r2SCAN+rVV10//rev-vdW-DF2 run on the reaction CH3OH* → CH3* + OH* on Ru(0001) precovered with 1.9 (Cp) per nm², 1.59 nm² cell (remark: the same calculation in rev-vdW-DF2 missed its lab check on clean surfaces' barriers) finished: barrier height from the adsorbed reactant to the transition state = 1.80 eV, transition-state energy relative to the separately adsorbed products = 2.84 eV, saddle-point energy with respect to the gaseous reactant = 1.04 eV
r2SCAN+rVV10//rev-vdW-DF2 run on reaction Ir(C2H4)2(Cp)* → Ir(cyclo[CCHCHCHCH])(C2H4)2* + H* on Ir(211) precovered with 7.7 NH per nm², simulation cell of 1.82 nm² in the surface plane (remark: the same calculation in rev-vdW-DF2 missed its lab check on clean surfaces' barriers; an adsorbate's ring lies on the surface, and has nearly left its metal) finished: barrier height from the adsorbed reactant to the transition state = 1.13 eV
RPBE//rev-vdW-DF2 run on Rh(acac)(CO)2* → Rh(CO)2* + acac* on Rh(211) with 7.9 NH nm⁻² preadsorbed, 1.78 nm² cell, acac: acetylacetonate (remark: DFT didn't follow the whole path) finished: barrier height from the adsorbed reactant to the transition state = 1.25 eV, saddle-point energy with respect to the gaseous reactant = 1.26 eV
r2SCAN+rVV10//rev-vdW-DF2 run on HCHO* dissociation to CH2* + O* over Si-terminated HfSi(210) (lattice constants b < c < a) (remark: the same calculation in rev-vdW-DF2 missed its lab check) finished: barrier height from the adsorbed reactant to the transition state = 0.87 eV, saddle-point energy with respect to the gaseous reactant = -1.21 eV
r2SCAN+rVV10//rev-vdW-DF2 run on bond-breaking step Mo(CH2CHCHCH2)3* → Mo(CH2CHCHCH2)2(CH2CHCHCH)* + hydrogen adatom on molybdenum (110) with a preadsorbed NH density of 9.1 nm⁻², simulation cell of 1.75 nm² in the surface plane (remark: the same calculation in rev-vdW-DF2 missed its lab check on clean surfaces' barriers; an adsorbed state may be short-lived; the layer has a lower arrangement that the search missed; the barrier may be too low, as DFT didn't follow the whole path) finished: barrier height from the adsorbed reactant to the transition state = 0.97 eV
r2SCAN+rVV10//rev-vdW-DF2 run on the reaction SiCl4* → SiCl3* + Cl* on Si-terminated CoSi2(111) precovered with 2.7 Me-amd per nm², 1.49 nm² cell, Me-amd: N,N'-dimethylacetamidinate (remark: the same calculation in rev-vdW-DF2 missed its lab check on clean surfaces' barriers; the layer has a lower arrangement that the search missed; the barrier may be too low, as DFT didn't follow the whole path) finished: barrier height from the adsorbed reactant to the transition state = 0.81 eV, saddle-point energy with respect to the gaseous reactant = 0.21 eV
RPBE//rev-vdW-DF2 run on elementary step Al(N(CH3)2)Cl* → N(CH3)2* + AlCl* over RuAl(110) (Al/Ru-terminated) finished: barrier height from the adsorbed reactant to the transition state = 0.67 eV
optB88-vdW//rev-vdW-DF2 run on surface reaction Si(CH3)2(CHCH2)* → Si(CH3)(CHCH2)* + CH3* on θ-phase CuAl2(101) (Al/Cu termination) (remark: the same calculation in rev-vdW-DF2 missed its lab check) finished: barrier height from the adsorbed reactant to the transition state = 0.97 eV
optB88-vdW//rev-vdW-DF2 run on Al(CH3CH(CH2)CH3)2Cl* → Al(CH3CH(CH2)CH3)Cl* + CH3CH(CH2)CH3* on the Al-terminated Ni2Al3(10-11) surface (remark: the same calculation in rev-vdW-DF2 missed its lab check) finished: barrier height from the adsorbed reactant to the transition state = 0.43 eV, saddle-point energy with respect to the gaseous reactant = -1.69 eV
rev-vdW-DF2 run on Al–F bond scission on Al-terminated NiAl(100) (*Al(CH3CH(CH2)CH3)F2 → *Al(CH3CH(CH2)CH3)F + *F) (remark: this method missed its lab check) finished: barrier height from the adsorbed reactant to the transition state = 0.41 eV, saddle-point energy with respect to the gaseous reactant = -2.23 eV
r2SCAN+rVV10//rev-vdW-DF2 run on surface step Si3H8* → SiH3SiH2* + SiH3* on NiSi(111), nickel/silicon-terminated, precovered by 0.6 iPr-dad per nm², 1.54 nm² cell, iPr-dad: 1,4-diisopropyl-1,4-diazabutadiene (remark: the same calculation in rev-vdW-DF2 missed its lab check on clean surfaces' barriers; an adsorbed state may be short-lived; a lower path, on which other bonds change too, may exist) finished: barrier height from the adsorbed reactant to the transition state = 0.32 eV
rev-vdW-DF2 run on SiI3* dissociation to SiI2* and I* on Mo/Si-terminated t-MoSi2(110) (remark: this method missed its lab check) finished: barrier height from the adsorbed reactant to the transition state = 0.27 eV